r²SCAN predicts that Sn<sub>3</sub>HfO<sub>8</sub> [I-42m, tetragonal] has an E<sub>form</sub> of -2.27 eV/atom.
PBE+D3(BJ) predicts that ordered Mo<sub>0.5</sub>W<sub>0.5</sub>S<sub>2</sub> [P-6m2, hexagonal] has an E<sub>form</sub> of -0.99 eV/atom.
MS2 predicts that AlLuO3 [P3m1] (remark: doubtful: it includes the strain energy of another functional's geometry) has an E<sub>form</sub> of -3.05 eV/atom.
GGA-PBEsol gives Zr2TiN3 [I4/mmm] an E<sub>form</sub> of -1.91 eV/atom.
r²SCAN predicts that CoWSi<sub>4</sub> [P4/mmm, tetragonal] has an E<sub>form</sub> of -0.17 eV/atom.
r²SCAN+rVV10 gives HfTiNb2N4 [P2/m] (remark: doubtful: it includes the strain energy of another functional's geometry) an E<sub>form</sub> of -1.60 eV/atom.
PBE+U gives VCuCaF<sub>6</sub> [P-31c, trigonal] an E<sub>form</sub> of -3.08 eV/atom.
r²SCAN+rVV10 predicts that Hf<sub>3</sub>WSe<sub>2</sub>Te<sub>6</sub> [P3m1, trigonal] (remark: doubtful: it includes the strain energy of another functional's geometry) has an E<sub>form</sub> of -0.69 eV/atom.
GGA-PBEsol gives rock-salt MgSe [Fm-3m] an E<sub>form</sub> of -1.26 eV/atom. As measured, it has a formation enthalpy of -272 kJ/mol (NaCl type (B1), 298 K).
SevenNet-l3i5 (machine-learned potential) predicts that ordered Hf<sub>0.75</sub>Ti<sub>0.25</sub>O<sub>2</sub> [C222, orthorhombic] has an E<sub>form</sub> of -3.42 eV/atom.
LDA gives β-NbNO (remark: doubtful: it includes the strain energy of another functional's geometry) an E<sub>form</sub> of -2.17 eV/atom.
LDA predicts that In5AsSb4 [P4/mmm] has an E<sub>form</sub> of 0.10 eV/atom.
WC gives Pb2CuHgO4 [P4/mmm] (remark: doubtful: it includes the strain energy of another functional's geometry) an E<sub>form</sub> of -0.78 eV/atom.
GGA-PBEsol gives ordered Cd<sub>2</sub>PbS<sub>1.5</sub>Se<sub>1.5</sub> [P3m1, trigonal] an E<sub>form</sub> of -0.47 eV/atom.
GGA-PBEsol gives Li2GaScO4 [C2/m] an E<sub>form</sub> of -2.51 eV/atom.
RPBE gives Cu3Au-type Cu<sub>3</sub>Pd an E<sub>form</sub> of -0.10 eV/atom.
SevenNet-0 (machine-learned potential) gives LaScO<sub>3</sub> [R3c, rhombohedral] an E<sub>form</sub> of -3.56 eV/atom.
GGA-PBE gives Nb<sub>2</sub>CN [Imm2, orthorhombic] an E<sub>form</sub> of -0.73 eV/atom.
rev-vdW-DF2 predicts that NiSe [R3m, rhombohedral] has an E<sub>form</sub> of -0.31 eV/atom. Experiment gives NiSe (phase not stated) a formation enthalpy of -14.7 kcal/mol (precipitated).
PET-MAD-S 1.6 (machine-learned potential) gives ordered Ta<sub>0.5</sub>Nb<sub>0.5</sub>P [P3m1, trigonal] an E<sub>form</sub> of -0.19 eV/atom.
LDA gives LaNbO4 [P-4m2] an E<sub>form</sub> of -3.25 eV/atom.
GGA-PBE gives Al<sub>2</sub>Ga<sub>4</sub>SbAs<sub>5</sub> [P3m1, trigonal] (remark: doubtful: it includes the strain energy of another functional's geometry) an E<sub>form</sub> of -0.32 eV/atom.
GGA-PBE gives MgSiSb<sub>2</sub> [R3m, rhombohedral] an E<sub>form</sub> of 0.07 eV/atom.
rSCAN predicts that Al2CO [R3m] (remark: doubtful: it includes the strain energy of another functional's geometry) has an E<sub>form</sub> of -1.30 eV/atom.
r²SCAN predicts that HfTa<sub>2</sub>C<sub>3</sub> [Immm, orthorhombic] has an E<sub>form</sub> of -0.91 eV/atom.
r²SCAN gives ordered Sn<sub>0.5</sub>Ge<sub>0.5</sub>O [R-3m, rhombohedral] an E<sub>form</sub> of -0.59 eV/atom.
r²SCAN predicts that ZrAs [F-43m, cubic] (remark: doubtful: it includes the strain energy of another functional's geometry) has an E<sub>form</sub> of -0.66 eV/atom.
GGA-PBE gives Nd2CuO4-type PdLa<sub>2</sub>O<sub>4</sub> (remark: doubtful: it includes the strain energy of another functional's geometry) an E<sub>form</sub> of -2.60 eV/atom.
LDA gives ordered W<sub>0.75</sub>Mo<sub>0.25</sub>S<sub>2</sub> [P-6m2, hexagonal] (remark: doubtful: it includes the strain energy of another functional's geometry) an E<sub>form</sub> of -1.04 eV/atom.
GGA-PBEsol gives Zr<sub>2</sub>PbBaO<sub>6</sub> [P4/mmm, tetragonal] an E<sub>form</sub> of -2.95 eV/atom.
GGA-PBE predicts that Fe<sub>10</sub>Cr<sub>2</sub>Lu [Immm, orthorhombic] has an E<sub>form</sub> of -0.01 eV/atom.
LDA predicts that TlLiI2 [P4/mmm] has an E<sub>form</sub> of -1.15 eV/atom.